DFT results

| crystal | symmetry | system | theory | remark | highest zone-center phonon frequency [cm-1] |
|---|---|---|---|---|---|
| NaAlSe2 | C2 | - | PBEsol | without LO-TO splitting | 436 |
| SnPdRhHf | F-43m | constrained to the HfRhNiSn lattice | SevenNet-0 (machine-learned potential) | without LO-TO splitting | 164 |
| BiMgRb | P4/nmm | -1.5% isotropic strain within the (110) plane | r2SCAN | without LO-TO splitting | 248 |
| InAlP2 | P3m1 | at 2 GPa | GFN1-xTB (tight binding) | without LO-TO splitting | 390 |
| Pb3GeSSe3 | Cm | constrained to the Pb3SnSSe3 lattice | PBEsol | without LO-TO splitting | 185 |
| Pd2Pt | P-3m1 | +1% isotropic strain within the (0001) plane | EAM (force field) | without LO-TO splitting | 193 |
| CrB-type nickel monoboride | - | +4.5% shear deformation between [100] and [010] | PBEsol | without LO-TO splitting | 788 |
| AlLaSeS | Pm | +1.6% isotropic strain within the (001) plane | HSE06 | without LO-TO splitting | 328 |
| KNaS | P4/nmm | - | PET-OMat-S+D3(BJ) (machine-learned potential) | without LO-TO splitting | 210 |
| GaKC2O6 | R-3 | constrained to the KAlC2O6 lattice | PBEsol | without LO-TO splitting | 1422 |
| CuLiTi4 | Cmmm | constrained to the Zr4LiCu lattice | PBEsol | without LO-TO splitting | 353 |
| Zn3CdS3Se | Pmm2 | - | PBEsol+D3(BJ)-ATM | without LO-TO splitting | 325 |
| LaNi2Si | Pmmn | - | r2SCAN | without LO-TO splitting | 382 |
| AlLuY2O | P4/mmm | at 15 GPa | MACE-MPA-0 (machine-learned potential) | without LO-TO splitting | 486 |
| AlBa2O3Cl | P4/nmm | - | r²SCAN+D3(BJ) | without LO-TO splitting | 715 |
| NiLaAs | P63/mmc | - | r2SCAN | without LO-TO splitting | 225 |
| FeLuNO | P4/mmm | - | PET-OMat-S (machine-learned potential) | without LO-TO splitting | 512 |
| CaSrF2 | R-3m | - | r2SCAN | without LO-TO splitting | 318 |
| epsilon-InAu3 | - | at 9 GPa | r2SCAN | without LO-TO splitting | 176 |
| PtWZr6 | I4/mmm | - | PET-OMAD-S (machine-learned potential) | without LO-TO splitting | 185 |
| CdSiO3 (cadmium metasilicate) | Ibam | constrained to the ZnSiO3 lattice | r2SCAN | without LO-TO splitting | 1065 |
| Zn2SeCl2 | P-3m1 | - | SevenNet-0+D3(BJ) (machine-learned potential) | without LO-TO splitting | 243 |
| CaGa2Se4 (calcium selenogallate) | I422 | - | PET-OMAD-S (machine-learned potential) | without LO-TO splitting | 282 |
| HfTaF6 | Fm-3m | on the lattice of HfVF6 | SevenNet-l3i5 (machine-learned potential) | without LO-TO splitting | 567 |
| Y3CuSnS7 | P63 | +1% biaxial strain in the (0001) plane | PBEsol | without LO-TO splitting | 394 |
| MgTaIrZn | F-43m | - | PET-OMAD-S (machine-learned potential) | without LO-TO splitting | 309 |
| alpha-tungsten monocarbide | - | - | PBEsol | without LO-TO splitting | 623 |
| CuPdHf4 | P4/mmm | - | PBEsol | without LO-TO splitting | 170 |
| TiAgKF6 | P312 | - | SevenNet-0+D3(BJ) (machine-learned potential) | without LO-TO splitting | 555 |
| MoPt2-type Pt2W | - | +1% isotropic strain within the (001) plane | HSE12 | without LO-TO splitting | 197 |
| LaNi2P2 | I4/mmm | - | PBEsol | without LO-TO splitting | 330 |
| B20 RuGe | - | -1% [001] uniaxial strain | r2SCAN | without LO-TO splitting | 300 |